Calculated properties

With PW6B95-D3(BJ)//ωB97X-D3(BJ), we obtain for the pre-reaction complex of the gas-phase ligand exchange SiCl2(CH3)2 + Al(CH3)3 → SiCl(CH3)3 + Al(CH3)2Cl (multiplicity = 1) (remark: not checked against measurements) an enthalpy at 298 K relative to the separated reactants of -31.9 kJ/mol.
Calculations on the reactant complex of the gas-phase protolysis RhCl2I + HI → RhClI2 + HCl (triplet) with ωB97M-V//ωB97X-D3(BJ) (remark: not checked against measurements) yield an enthalpy at 298 K relative to the separated reactants of -60.4 kJ/mol.
With PBE0-D3(BJ)//ωB97X-D3(BJ), we obtain for an intermediate in the gas-phase formation of HfH3Cl and AlH2Cl from HfH2Cl2 and AlH3 via ligand exchange (S = 0, new bonds formed and old bonds not yet broken) (remark: not checked against measurements) an enthalpy at 298 K relative to the separated reactants of -98.0 kJ/mol.
Calculations on the product complex of the gas-phase ligand exchange Rh(Me-amd)(CO)2 + SiH2Cl2 → RhCl(CO)2 + SiH2ClN(C(CH3)(NCH3))(CH3) (singlet; Me-amd: N,N'-dimethylacetamidinate) with r2SCAN-D4//ωB97X-D3(BJ) (remark: not checked against measurements) yield an enthalpy at 298 K relative to the separated reactants of -74.2 kJ/mol.
With r2SCAN-D4//ωB97X-D3(BJ), we obtain for the pre-reaction complex of the gas-phase ligand exchange CuI + SiCl4 → CuCl + SiCl3I (multiplicity = 1) (remark: not checked against measurements) an enthalpy at 298 K relative to the separated reactants of -83.9 kJ/mol.
With PW6B95-D3(BJ)//ωB97X-D3(BJ), we obtain for an intermediate of the gas-phase ligand exchange Mo(CH2CHCH2)Cp(CO)2 + Al(CH3)3 → Mo(CH3)Cp(CO)2 + Al(CH2CHCH2)(CH3)2 (S = 0, new bonds formed and old bonds not yet broken) (remark: not checked against measurements) an enthalpy at 298 K relative to the separated reactants of 55.6 kJ/mol.
With PBE0-D3(BJ)//ωB97X-D3(BJ), we obtain for the reactant complex of the gas-phase protolysis Rh(CH2CHCH2)3 + CH3C(O)OH → Rh(CH2CHCH2)2(CH3C(O)O) + CH3CHCH2 (singlet) (remark: not checked against measurements) an enthalpy at 298 K relative to the separated reactants of -29.0 kJ/mol.
With PW6B95-D3(BJ)//ωB97X-D3(BJ), we obtain for the product adduct Al(N(CH3)2)2(NH2NH)···HN(CH3)2 of the gas-phase protolysis of Al(N(CH3)2)3 by N2H4 (multiplicity = 1) (remark: not checked against measurements) an enthalpy at 298 K relative to the separated reactants of -111.1 kJ/mol.
With PBE0-D3(BJ)//ωB97X-D3(BJ), we obtain for the pre-reaction complex of the gas-phase ligand exchange PtH(CH3)(CO)2 + BH3 → PtH2(CO)2 + BH2CH3 (multiplicity = 1) (remark: not checked against measurements) an enthalpy at 298 K relative to the separated reactants of -89.1 kJ/mol.
With PBE0-D3(BJ)//ωB97X-D3(BJ), we obtain for the product complex of the gas-phase ligand exchange YCl3 + AlI3 → YCl2I + AlClI2 (singlet) (remark: not checked against measurements) an enthalpy at 298 K relative to the separated reactants of -164.0 kJ/mol.
With PW6B95-D3(BJ)//ωB97X-D3(BJ), we obtain for the pre-reactive complex in the gas-phase reaction of MoI4 with (CH3)3CNH2 forming Mo((CH3)3CNH)I3 and HI (spin multiplicity 3) (remark: not checked against measurements) an enthalpy at 298 K relative to the separated reactants of -82.0 kJ/mol.
With ωB97M-V//ωB97X-D3(BJ), we obtain for the pre-reactive complex for the protonolysis reaction In(NH2)2F + NH3 → In(NH2)3 + HF in the gas phase (multiplicity = 1) (remark: not checked against measurements) an enthalpy at 298 K relative to the separated reactants of -89.4 kJ/mol.
Calculations on the reactant complex of the gas-phase oxidative addition Cu(acac) + SiH2Cl2 → Cu(SiH2Cl)(acac)Cl (singlet; acac: acetylacetonate) with ωB97M-V//ωB97X-D3(BJ) (remark: not checked against measurements) yield an enthalpy at 298 K relative to the separated reactants of -67.1 kJ/mol.
Calculations on an intermediate of the gas-phase protolysis WH2Cp2 + PH3 → WH(PH2)Cp2 + H2 (S = 0, has the new W–P bond and the W–H bond to be cleaved, lacks the other reacting bonds) with PBE0-D3(BJ)//ωB97X-D3(BJ) (remark: not checked against measurements) yield an enthalpy at 298 K relative to the separated reactants of 158.6 kJ/mol.
With r2SCAN-D4//ωB97X-D3(BJ), we obtain for the reactant complex of the gas-phase ligand exchange SiH2(CH3)(N(CH3)2) + AlH3 → SiH3N(CH3)2 + AlH2(CH3) (multiplicity = 1) (remark: not checked against measurements) an enthalpy at 298 K relative to the separated reactants of -123.1 kJ/mol.
Calculations on the pre-reaction complex of the gas-phase ligand exchange Sc(C2H5)Br2 + Zn(C2H5)2 → Sc(C2H5)2Br + Zn(C2H5)Br (multiplicity = 1) with ωB97M-V//ωB97X-D3(BJ) (remark: not checked against measurements) yield an enthalpy at 298 K relative to the separated reactants of -125.0 kJ/mol.
With r2SCAN-D4//ωB97X-D3(BJ), we obtain for the pre-reaction complex of the gas-phase ligand exchange ReF6 + AlI3 → ReF5I + AlFI2 (spin multiplicity 2) (remark: not checked against measurements; strong spin-orbit coupling is left out) an enthalpy at 298 K relative to the separated reactants of -51.3 kJ/mol.
Calculations on an intermediate of the gas-phase ligand exchange Ir(EtCp)(CO)2 + AlH3 → IrH(CO)2 + AlH2(EtCp) (S = 0, new bonds formed and old bonds not yet broken) with ωB97M-V//ωB97X-D3(BJ) (remark: not checked against measurements) yield an enthalpy at 298 K relative to the separated reactants of -54.6 kJ/mol.
Calculations on the product complex of the gas-phase ligand exchange Nb(CH3)F4 + Al(CH3)3 → Nb(CH3)2F3 + Al(CH3)2F (singlet) with r2SCAN-D4//ωB97X-D3(BJ) (remark: not checked against measurements) yield an enthalpy at 298 K relative to the separated reactants of -136.7 kJ/mol.
Calculations on the pre-reaction complex of the gas-phase ligand exchange IrHF5 + AlH3 → IrH2F4 + AlH2F (total spin 3/2) with PBE0-D3(BJ)//ωB97X-D3(BJ) (remark: not checked against measurements; strong spin-orbit coupling is left out) yield an enthalpy at 298 K relative to the separated reactants of -281.4 kJ/mol.
Calculations on the reactant complex of the gas-phase protolysis Co(tmeda)Cl2 + (CH3)2NNH2 → Co(CH3N(CH3)NH)(tmeda)Cl + HCl (quartet; tmeda: tetramethylethylenediamine) with PW6B95-D3(BJ)//ωB97X-D3(BJ) (remark: not checked against measurements) yield an enthalpy at 298 K relative to the separated reactants of -65.9 kJ/mol.
Calculations on an intermediate in the gas-phase formation of Al(C2H5)2F and Zn(C2H5)F from Al(C2H5)F2 and Zn(C2H5)2 via ligand exchange (S = 0, new bonds formed and old bonds not yet broken) with PBE0-D3(BJ)//ωB97X-D3(BJ) (remark: not checked against measurements) yield an enthalpy at 298 K relative to the separated reactants of -75.6 kJ/mol.
Calculations on the reactant complex of the gas-phase abstraction Ni(tmeda)Cl2 + Cl → Ni(CH3N(CH2)CH2CH2N(CH3)CH3)Cl2 + HCl (doublet; tmeda: tetramethylethylenediamine) with r2SCAN-D4//ωB97X-D3(BJ) (remark: not checked against measurements; spin-contaminated) yield an enthalpy at 298 K relative to the separated reactants of -146.0 kJ/mol.
Calculations on the pre-reactive complex in the gas-phase reaction of IrCl(CO)3 with HN(CH3)2 forming Ir(N(CH3)2)(CO)3 and HCl (multiplicity = 1) with ωB97M-V//ωB97X-D3(BJ) (remark: not checked against measurements) yield an enthalpy at 298 K relative to the separated reactants of -35.0 kJ/mol.
With PW6B95-D3(BJ)//ωB97X-D3(BJ), we obtain for the product complex of the gas-phase abstraction MoH2(EtCp)2 + O → MoH(EtCp)2 + OH (spin multiplicity 3) (remark: not checked against measurements) an enthalpy at 298 K relative to the separated reactants of -357.6 kJ/mol.
Calculations on the product complex of the gas-phase protolysis Ti(N(CH3)2)2Cl2 + N2H4 → Ti(N(CH3)2)(NH2NH)Cl2 + HN(CH3)2 (singlet) with r2SCAN-D4//ωB97X-D3(BJ) (remark: not checked against measurements) yield an enthalpy at 298 K relative to the separated reactants of -73.4 kJ/mol.
Calculations on the product complex of the gas-phase protolysis Ru(CH3)Cp(CO)2 + HCl → Ru(CH3)Cl(CO)2 + CpH (singlet) with ωB97M-V//ωB97X-D3(BJ) (remark: not checked against measurements) yield an enthalpy at 298 K relative to the separated reactants of 37.7 kJ/mol.
With r2SCAN-D4//ωB97X-D3(BJ), we obtain for an intermediate in the gas-phase formation of Mo(C2H5)I3 and Zn(C2H5)I from MoI4 and Zn(C2H5)2 via ligand exchange (triplet, with both the old and the new bonds, off the path) (remark: not checked against measurements) an enthalpy at 298 K relative to the separated reactants of -21.9 kJ/mol.
Calculations on the gas-phase Hf(CH3O)4 + SiH2Cl2 ligand-exchange product complex before dissociation into Hf(CH3O)3Cl and SiH2ClOCH3 (multiplicity = 1) with PBE0-D3(BJ)//ωB97X-D3(BJ) (remark: not checked against measurements) yield an enthalpy at 298 K relative to the separated reactants of -123.2 kJ/mol.
Calculations on the gas-phase pre-insertion complex of MoBr4 and SiCl2 leading to Mo(SiBrCl2)Br3 (spin multiplicity 3) with PW6B95-D3(BJ)//ωB97X-D3(BJ) (remark: not checked against measurements) yield an enthalpy at 298 K relative to the separated reactants of -37.6 kJ/mol.
With PW6B95-D3(BJ)//ωB97X-D3(BJ), we obtain for the reactant complex of the gas-phase abstraction Rh(EtCp)(chd) + OH → Rh(cyclo[C(CH2CH2)CHCHCHCH])(chd) + H2O (doublet; chd: 1,3-cyclohexadiene) (remark: not checked against measurements) an enthalpy at 298 K relative to the separated reactants of -75.6 kJ/mol.
Calculations on the product complex of the gas-phase ligand exchange Rh(Me-amd)(CO)2 + Si2H6 → RhH(CO)2 + CH3NC(CH3)N(CH3)SiH2SiH3 (singlet; Me-amd: N,N'-dimethylacetamidinate) with PW6B95-D3(BJ)//ωB97X-D3(BJ) (remark: not checked against measurements) yield an enthalpy at 298 K relative to the separated reactants of -43.9 kJ/mol.